According to HSE06, LiMnOS (P3m1) (remark: doubtful: the run may have ended in a false, metastable or unconverged electronic or spin state) has a largest local magnetic moment (spin contribution) of 1.894 μB. At the r2SCAN+D3(BJ) level, H2SO4 (P212121) (remark: doubtful) shows a directionally averaged hole effective mass (harmonic mean) of 4.747 mₑ. According to PBE+D4, Br1 In2 Sb1 (No. 187) (at 2 GPa) has a density of states within about 0.2 eV of the Fermi energy of 0.369 states/eV per atom. According to r2SCAN, Ga2 In1 N4 Y1 (No. 82) has a unit cell dimension a of 4.895 Å, a length of lattice vector c of 9.289 Å, a volumetric mass density of 5.958 g/cm3 and a mean nearest-neighbour distance of 2.028 Å. At the PBE level, Mg2 Ni3 P1 (No. 166) shows a volume of 13.0 Å³ per atom. According to MACE-MPA-0 (machine-learned potential), RbLaAu4O8 (I-4) (-3.6% biaxial strain in the (001) plane, other dimensions held) has an energy difference ΔE with respect to the unstrained lattice of 23.04 meV/atom and an average in-plane stress (tensile positive) of -7.305 GPa. At the PBE level, 15R-ZnS (R3m) (-1% uniaxial strain along [1-100]) shows an energy difference ΔE with respect to the unstrained lattice of 0.645 meV/atom and a tension-positive uniaxial stress of -0.889 GPa. At the PET-OMAD-S+D3(BJ) (machine-learned potential) level, Li2GaAlO4 (C2/m) (+1.5% biaxial strain in the (010) plane) shows an energy difference ΔE with respect to the unstrained lattice of 3.598 meV/atom and an average in-plane stress (tensile positive) of 4.584 GPa. At the PET-OMAD-S (machine-learned potential) level, a sheet of GeSe (+4.8% uniaxial strain along a shortest lattice vector, other dimensions held) shows an energy difference ΔE with respect to the unstrained lattice of 12.85 meV/atom and a uniaxial stress as force per unit width (positive for tension) of 2.051 N/m. At the LDA level, SnHf3O8 (P3m1) (+1.5% biaxial strain in the (0001) plane, other dimensions held) shows an average electron effective mass of 1.22 mₑ. At the HSE06@PBE level, InAlO3 (R32) (-3.6% biaxial strain in the (10-10) plane) shows a calculated band gap Eg of 4.05 eV. According to EAM (force field), Al8 Cu2 Ni1 Ti1 (No. 89) (+2.4% biaxial strain parallel to (110), zero out-of-plane strain) has an energy difference ΔE with respect to the unstrained lattice of 8.805 meV/atom and an average in-plane stress (tensile positive) of 3.381 GPa. At the GFN1-xTB (tight binding) level, C5 Si4 Zr1 (No. 160) shows a volume of 12.4 Å³ per atom. When MgS (Fm-3m) is measured, the static permittivity is 11 (rock salt). According to LDA, rock-salt MgS (Fm-3m) has an εs of 14.0. According to LDA, C3 Ge1 Sn4 (No. 160) (+1.6% isotropic strain within the (0001) plane) has a volume of 18.1 Å³ per atom. According to r2SCAN+rVV10, Ge1 Pb1 Se3 (No. 156) (-1.5% isotropic strain within the (0001) plane) (remark: doubtful: it relaxed to a cell whose proportions differ from the given one's by over 8%) has a volume of 24.9 Å³ per atom.